Simulation summary

ωB97X-D3(BJ) predicts that gaseous ZnHEt (name: ethylhydridozinc) has a Hirshfeld charge on the Zn atom of 0.42 e, a Hirshfeld charge on the lone H on the central Zn of -0.18 e and a Hirshfeld charge on the ethyl ligand of -0.24 e.
ωB97M-V//ωB97X-D3(BJ) predicts that the gas-phase abstraction Ru(dmbd)(CO)3 + H → Ru(CH3C(CH2)C(CH2)CH2)(CO)3 + H2 (dmbd: 2,3-dimethylbutadiene) (remark: this method missed its lab check on transition metals' reaction enthalpies) has a reaction enthalpy at 298 K of -40.6 kJ/mol, a Gibbs energy of reaction at 100 °C and 1 bar of -49.2 kJ/mol, a Gibbs energy of reaction at 200 °C and 1 bar of -51.9 kJ/mol, a Gibbs energy of reaction at 300 °C and 1 bar of -54.6 kJ/mol and a Gibbs energy of reaction at 400 °C and 1 bar of -57.5 kJ/mol.
LDA predicts that polar orthorhombic (Pca21) Hf0.5Zr0.5O2 with Lu on 12.5% of the cation sites and Nb on 12.5% of the cation sites (stress-free, one quasi-random Hf12Zr12Lu4Nb4O64 cell, single domain, axis 1 the long one and 3 along the polarization as counted from fluorite) (remark: not checked against measurements) has a piezoelectric constant d33 of -3.0 pm/V, a piezoelectric constant d31 of -1.9 pm/V, a piezoelectric constant d32 of -2.2 pm/V, a piezoelectric constant d15 of -2.3 pm/V, a piezoelectric constant d24 of 9.1 pm/V and a piezoelectric constant d33,f of a clamped film (along c) of -4.44 pm/V.
r2SCAN ΔSCF on r2SCAN+rVV10 geometries gives an In atom (in C5H14InO; bonded to 2 C and O, and to O of the surface) of reacted InMe2(OiPr) (turned into C5H14InO (with H from the slab, on O)) on SiO2(101) (α-cristobalite, single SiOH: 4.9 nm⁻²) (coverage 0.61 × 10¹⁴ cm⁻²) (remark: its lab check passed, but had no case like this; its calibration, in a metal, may not carry over; other products may be lower) a core-level In 3d5/2 binding energy (from the vacuum level of the adsorbate-free surface, calibrated to one measured line) of 450.45 eV.
rev-vdW-DF2 predicts that C2H4 on Al-precovered (9.3 nm⁻²), Al-terminated RuAl(100) (simulation cell of 1.07 nm² in the surface plane) has a net Bader charge on the adsorbate of -1.35 e, a work function change on adsorption of -0.11 eV and a highest harmonic wavenumber of the adsorbate of 2950 cm-1.
transition-state theory on PBEsol with r2SCAN+rVV10's prefactor predicts that an isolated Cu adatom at an Ta-alloyed B-type step edge on Cu(111) (Ta in alternate edge sites) (remark: the same calculation in r2SCAN+rVV10 missed its lab check on barriers; the adatom is metastable, as it's lower once it enters or rearranges the surface; the added element's arrangement is assumed; the prefactor is assumed, and may be tenfold off; only a scale, as the barrier is under 3 kT) has a rate per path of descending the step by exchange (250 °C) of 1.8e+11 s⁻¹ and a rate per path of descending the step by exchange (400 °C) of 3.1e+11 s⁻¹.
r2SCAN with a full core hole gives an O atom (neighbours Ga at 1.82 Å (which has 4 O), Ga at 1.86 Å (4 O), In at 2.23 Å (6 O)) in amorphous InGaZnO4 (cooled at 3 K/ps) (defect-free, quenched sample 4, 1 eV broadening, energy scale calibrated to ZnO's measured peak) (remark: not checked against measurements; a learned potential made the glass) a peak cross-section of the O K-edge absorption (1st of 4 peaks) of 0.86 Mb, a peak cross-section of the O K-edge absorption (2nd of 4 peaks) of 0.90 Mb, a peak cross-section of the O K-edge absorption (3rd of 4 peaks) of 0.90 Mb and a peak cross-section of the O K-edge absorption (4th of 4 peaks) of 0.36 Mb.
r2SCAN+rVV10 predicts that perovskite SrTiO3 with 1 La for Sr and 1 Na for Sr in 8 formula units (lowest arrangement found, stress-free, space group C2) (remark: not checked against measurements) has a mean bond length of Sr of 2.723 Å, a shortest bond of Sr of 2.590 Å, an effective coordination number of Sr of 11.3, a largest displacement of Sr from its ideal site of 0.04 Å, a mean bond length of Na of 2.741 Å and a shortest bond of Na of 2.551 Å.
PBEsol predicts that anatase TiO2 with 1 Sr for Ti and 2 F for O in 8 formula units (lowest arrangement found, stress-free, space group P-42m, the ideal anatase cell's axes a ≤ b, single domain at 0 K and fixed strain) (remark: the same calculation in r2SCAN+rVV10 missed its lab check) has a mean static permittivity of 40.0, a static permittivity along a of 48.6, a static permittivity along b of 48.6 and a static permittivity along c of 22.9.
r2SCAN + Landauer transport gives hcp Ru (11-28)[1-100] symmetric tilt boundary (remark: this method missed its lab check; may not be converged) a specific resistance of 0.740 fΩ m², a mean electron reflection probability of 56.4 % and a Landauer conductance per area of 0.7621 ×10¹⁵ S/m².
B3LYP-D4/C-PCM predicts that the second intermediate in the aqueous cleavage of the Si-Si bond of Si(AsH2)(SiH3)(OH)-SiH3 (a cluster model of silicon with arsenic) by HF2⁻ (3 further explicit waters, etchant at 1 mol/L, associative path; at this point: with the bond broken and a new group on the center) has a Si-Si distance (bond to the leaving group) of 4.078 Å, a Si-F distance (new bond) of 1.645 Å and an angle between the new bond and the bond to the leaving group of 106 degrees.
HSE06+rVV10 on r2SCAN+rVV10 geometries predicts that Mg single atom on pristine 1T-phase PtSe2 monolayer, free-standing (remark: not checked against measurements; may not be converged; a trap on the path costs more to leave) has a barrier to pass through the sheet from where it lands of 1.01 eV.
HSE06 on r2SCAN+rVV10 geometries gives wurtzite GaN with Mg on 8.33% of the cation sites and Hf on 8.33% of the cation sites (stress-free, one quasi-random Ga40Mg4Hf4N48 cell, lowest unconstrained path found for polarization reversal in 48 formula units) a calculated band gap (at the transition state) of 2.89 eV.
r2SCAN+rVV10 predicts that one Li atom on free-standing graphene with a Stone-Wales defect (at the transition state for passing through) (remark: the spin state depends on the k-mesh) has a Hirshfeld moment of Li of 0.01 μB and a net spin moment of 0 μB.
LDA gives wurtzite AlN with Sc on 16.7% of the cation sites ((0001) film at 0% biaxial strain, one quasi-random Al40Sc8N48 cell) (remark: not checked against measurements) a static permittivity perpendicular to c (at fixed strain) of 8.95 and a static permittivity along c (at fixed strain) of 11.42.
r2SCAN gives HfO2 with vanadium on 12.5% of its cation sites and charge-compensating vacancies on 3.12% of its cation sites, in the polar orthorhombic Pca2_1 phase (stress-free, one Hf27V4O64 SQS, monodomain, 1 = long axis, 3 = polarization direction with fluorite as the nonpolar reference) (remark: not checked against measurements) an elastic constant C11 of 235 GPa, an elastic constant C22 of 340 GPa, an elastic constant C33 of 330 GPa, an elastic constant C23 of 116 GPa, an elastic constant C13 of 59 GPa and an elastic constant C12 of 101 GPa.
r2SCAN gives interstitial In in MgO (space group Fm-3m) (in the lowest form on its migration path) (remark: a rival form or path lies close; not checked against measurements) a lowest principal value of the elastic dipole (positive if it expands the crystal) (charge +1, Fermi level at the valence band top) of 37.0 eV, a middle principal value of the elastic dipole (positive if it expands the crystal) (charge +1, Fermi level at the valence band top) of 37.0 eV and a highest principal value of the elastic dipole (positive if it expands the crystal) (charge +1, Fermi level at the valence band top) of 45.7 eV.
ωB97X-D3(BJ) gives gaseous PbBr3⁻ (singlet, anion of: lead tribromide) a zero-point energy of 0.046 eV.
r2SCAN predicts that a Ga atom (bonded to 5 O; 3.63 Å from the defect) at interstitial H (charge -1; as H on metal; nearest metals Zn at 1.7 Å, Ga at 1.7 Å, Zn at 3.1 Å, Ga at 3.2 Å and Zn at 3.2 Å) in a-GaZnO (Ga:Zn = 5:1) (remark: not checked against measurements; a learned potential made the glass; usually not the lowest form at this charge; includes a lasting rearrangement of the glass; without the cell's charged background, about 0.2 eV higher per unit of positive charge; with the core hole its sign may differ) has an initial-state Ga 1s binding-energy shift (relative to its element's mean in the defect-free film) of -0.23 eV and an initial-state Ga 1s binding-energy shift (relative to the same atom without the defect) of -0.06 eV.
r2SCAN+rVV10 gives the reaction H2O(g) → OH* + H* (dissociative adsorption) at the two atoms of one dimer (bare As and bare As) on clean β2(2×4)-reconstructed GaAs(001) (first-layer dimer, supercell area 2.55 nm²) a O-As distance at the transition state (a bond that the reaction forms) of 2.04 Å, a H-As distance at the transition state (a bond that the reaction forms) of 1.61 Å, a O-H distance at the transition state (a bond that the reaction breaks) of 1.56 Å and a lower bound on the transition state's imaginary frequency of 937 cm-1.
RPBE predicts that CsCl-type LiPb (remark: not checked against measurements; the lattice has imaginary phonons at 295 K in one or more functionals) has a Fermi surface area summed over both spins of 34.2 Å⁻², a mean Fermi velocity of 14.0 ×10⁵ m/s and a density of states at the Fermi level of 0.369 states/(eV atom).
RPBE on rescaled rev-vdW-DF2 geometries gives outward diffusion of H at the Si-terminated IrSi(011) surface (axes b < a < c, the most weakly bound atom of an adsorbed layer of 10.2 H atoms/nm² (8 per cell), with the others left on the surface, from its most stable site 2.15 to 4.3 Å deep to that up to 2.15 Å deep) (remark: not checked against measurements; a whole plane shifted sideways, so it may depend on the slab's size) an overall barrier (without zero-point energy) of 0.42 eV.
LAK + defect scattering theory gives Ti on W's site in WSi2 (space group I4/mmm) (remark: not checked against measurements; only the initial slope, as a whole at.% may add far less; may not be converged with the cell's size) a residual resistivity in the dilute limit (averaged over directions) of 60.7 μΩ cm per at.%.
scalar-relativistic r2SCAN predicts that an isolated neutral Li–N atom pair (spin treatment: unrestricted, state: lowest found) has a net number of unpaired spins (0.05 Å apart) of 0.00, a net number of unpaired spins (0.07 Å apart) of 0.00, a net number of unpaired spins (0.1 Å apart) of 0.00, a net number of unpaired spins (0.125 Å apart) of 0.00, a net number of unpaired spins (0.15 Å apart) of 0.00 and a net number of unpaired spins (0.2 Å apart) of 0.00.
r2SCAN+rVV10//rev-vdW-DF2 predicts that the reaction Ti(N(CH3)2)3(Cp)* → Ti(N(CH3)2)2(Cp)* + N(CH3)2* on Si-terminated C49-TiSi2(021) (axes a < c < b) (remark: the same calculation in rev-vdW-DF2 missed its lab check) has an activation barrier from the adsorbed reactant of 0.61 eV and an energy of the transition state relative to the gas-phase reactant of -0.79 eV.
DD-PBE0 on HSE06 geometries predicts that Mg at the Si position (MgSi) in β-silicon nitride (space group P6_3/m, No. 176) (charge 0, spin 1, about Cs symmetry, nucleus: Si with 4 N at 1.72 to 1.74 Å, 1.74 Å from the atom with the most spin) (remark: the isotropic part lacks core polarization) has an isotropic ²⁹Si hyperfine coupling a of 14.2 MHz and an axial ²⁹Si hyperfine coupling b (A∥ = a + 2b) of -0.17 MHz.
r2SCAN+rVV10 predicts that tetragonal (P42/nmc) HfO2 with Ca on 9.38% of the cation sites and compensating vacancies on 4.69% of the O sites (stress-free, one quasi-random Hf29Ca3O61 cell) (remark: this method missed its lab check; the polar phase is strongly distorted; a more distorted form of the stress-free polar phase is lower; the tetragonal cell is distorted, and is tetragonal only on average; nearer to cubic than to tetragonal) has an energy relative to the polar Pca21 phase of -54.2 meV per formula unit.
scalar-relativistic Hartree-Fock predicts that an isolated neutral Cr–Hf atom pair (lowest-lying state found, central collision (b = 0), energy in the centre-of-mass frame) (remark: not checked against measurements; lacks spin-orbit coupling, which matters here) has a distance of closest approach (at 10 eV) of 1.618 Å, a distance of closest approach (at 30 eV) of 1.329 Å and a distance of closest approach (at 100 eV) of 1.054 Å.
r2SCAN gives Ge at an interstitial site (Ge_i) in silicon (total magnetic moment 1 μB for q = +1 and 0 μB for q = 0, metastable configuration at q = +1) (remark: one charge is never the lowest (negative U); this method missed its lab check) a transition level above valence band (+1/0) of 0.13 eV and a transition level below conduction band (+1/0) of 0.65 eV.
r2SCAN+rVV10 gives rock-salt ZnO doped with 25 at.% Be (cation basis) (zero external stress, random alloy modelled by one Zn36Be12O48 SQS) (remark: not checked against measurements) a lattice constant a of 4.222 Å.
r2SCAN+rVV10 predicts that the reaction O-H* + AlMe2(OiPr) → O-AlMe(OiPr)* + CH4 (AlMe2(OiPr) = isopropoxodimethylaluminium) at a full inhibitor layer of aniline (bound by aniline + OH* → C6H6N* + H2O; 4.5 per nm²), less one molecule per cell, on amorphous Al2O3 film surface with an areal OH density of 7.2/nm² (lateral cell area: 1.11 nm²) (remark: not checked against measurements; an unconfirmed saddle; one patch of a glass that a learned potential made; other bonds change too; the slab has a lower form) has a transition-state energy (relative to the separated reactants) of -0.45 eV, an activation barrier (from the adsorbed state) of 0.59 eV and a shift of the transition-state energy by the inhibitor (inhibited less uninhibited surface, each at its best site) of 1.45 eV.
HISS predicts that an N dangling bond (backed by three Ga) near the interface of SiO2 on the polar faces of Al0.25Ga0.75N (0.9 Å into the Al0.25Ga0.75N from interface 2, the N face, (000-1), of Al0.25Ga0.75N against SiO2, total charge +1, reaction: N-H + H on an anion → bare N + H2) (remark: one path at one site in one model; not checked against measurements) has an energy of the initial state relative to the neutral dangling bond alone, H2 in the gas and a hole at the valence edge of Al0.25Ga0.75N of -6.35 eV.